Computed values

Formula; Space group; System; Method; Remark; Result
Hf4SSe6Te; P3m1; +3% uniaxial strain along [1-100]; PBE+D3(BJ); -; "density of states within about 0.4 eV of the Fermi level 0.127 states/eV per atom; energy relative to the unstrained cell 6.445 meV/atom; uniaxial stress, positive in tension 2.917 GPa"
Au2CuSn3 intermetallic; R-3c; at a pressure of 1.5 GPa; WC; doubtful: the average over energy may be far from the value at the Fermi level itself, and can even change the other way; density of states within about 0.4 eV of the Fermi level 0.345 states/eV per atom
black As; -; at a pressure of 2 GPa; LDA; -; "density of states within about 0.4 eV of the Fermi level 0.150 states/eV per atom; highest zone-centre vibration of the computed cell 249.1 cm⁻¹"
PtSSe; P-3m1; P-3m1-ordered, unlike-pair fraction 25%; PBE+D3(BJ); -; density of states within about 0.4 eV of the Fermi level 0.194 states/eV per atom